First-principles data

With r2SCAN+rVV10, we obtain for Er/F co-substituted anatase TiO₂ with 1 Er on the Ti sublattice and 1 F on the O sublattice per 16 f.u. (most stable configuration found, stress-free, Pm symmetry) (remark: not checked against measurements) a smallest lattice constant of 3.780 Å, a middle lattice parameter of 3.800 Å, a max(a, b, c) of 9.737 Å, a cell volume divided by the number of formula units of 34.96 Å3 and a largest atomic shift from an ideal position of 0.56 Å.

Calculations on Pb/F co-substituted anatase TiO₂ with 1 Pb on the Ti sublattice and 2 F on the O sublattice per 16 f.u. (most stable of the configurations tested, unstressed P4̄m2 structure) with r2SCAN+rVV10 (remark: not checked against measurements) yield a smallest lattice constant of 3.778 Å, a middle lattice parameter of 3.778 Å, a max(a, b, c) of 10.045 Å, a cell volume divided by the number of formula units of 35.85 Å3 and a largest atomic shift from an ideal position of 0.85 Å.

With r2SCAN+rVV10, we obtain for α-PbO2-type TiO2 with 1 B for Ti and 1 F for O in 16 formula units (lowest arrangement found, stress-free, space group P1) (remark: not checked against measurements; the α-PbO2-type cell's phonons weren't tested) a smallest lattice constant of 4.556 Å, a middle lattice parameter of 4.874 Å, a max(a, b, c) of 5.483 Å, a cell volume divided by the number of formula units of 30.44 Å3 and a largest atomic shift from an ideal position of 1.12 Å.